(101) surface of α-cristobalite SiO₂ with 4.9 Q³ silanols/nm², band of the symmetric C-H stretch of CH2 bonded to C and Zn (one mode per cell) at the reacting site after the step O-SiMe3* + ZnEt2 → O-ZnEt* + SiMe3Et (earlier: SiMe3(NMe2) binds at O-H and loses NMe2 as HNMe2), 1.6 nm² surface cell / PBEsol (remark: the product may have lower forms) / average bond length for the stretching mode: 1.109 Å
rock-salt MgO, fluorine replacing oxygen adjacent to scandium replacing magnesium (FO–ScMg), charge 0, spin 1, about Cs symmetry, nucleus: F with 3 Mg at 1.95 to 1.98 Å and 1 Sc at 2.34 Å, part of the defect, 2.34 Å from the atom with the most spin / HSE06 (remark: the ground state is unsure; in a test radical the isotropic part was over 25% off the all-electron value) / ¹⁹F isotropic hyperfine interaction A_iso: 675 MHz / axial component b of the fluorine-19 hyperfine interaction (A∥ = a_iso + 2b): 30.2 MHz